Simulation summary

diamond cubic Si (space group Fd-3m), Te on Si's site next to a vacancy of Si, charge +1, spin 1/2, about Cs symmetry, nucleus: Si with 4 Si at 2.34 to 2.38 Å, 5.94 Å from the atom with the most spin, mean of 2 alike
functional: HSE06
remark: the isotropic part lacks core polarization
Fermi-contact hyperfine coupling a for silicon-29: -15.0 MHz
²⁹Si anisotropic HFCC A_aniso (A∥ = A_iso + 2A_aniso): -3.08 MHz